First-principles data

MgSn2O5 in Cmc21, neutral O vacancy (site 3 of 5), 32-atom cell, from the pure elements | r2SCAN meta-GGA | formation enthalpy: 4.43 eV
ScGe2 (scandium digermanide) in Cmcm, no. 63, (100) facet, 7.7 Å thick | r2SCAN meta-GGA | E_surf: 1.42 J/m²
CrHfCN in P3m1, neutral C vacancy (site 2 of 3), 48-atom cell, from the pure elements | r²SCAN+rVV10 (remark: doubtful: it includes the strain energy of another functional's geometry) | formation enthalpy: 1.85 eV
Ir3RhIn4 in I4/mmm, no. 139, neutral nitrogen interstitial (N_i), calculated in a cell of 32 atoms | r2SCAN meta-GGA | DOS near EF (about ±0.4 eV): 0.482 states/eV per atom
SrNi2Ge2 in I4/mmm, no. 139 | vdW-DF2 | calculated bandgap energy: 0.00 eV [experiment: band gap = 0 eV (ThCr2Si2 type, a metal, no gap)]
MgS2 in Pa-3 | DFT (PBEsol) | volume per atom: 18.6 Å³/atom
SrCo2Ga5 in Immm, (100) surface, 5.9 Å film | r²SCAN+rVV10 | electron work function: 3.96 eV
Cd4Zn3Te7 in Imm2, neutral Cd vacancy (site 3 of 4), 28-atom cell, from the pure elements | DFT (PBEsol) | formation enthalpy: 2.35 eV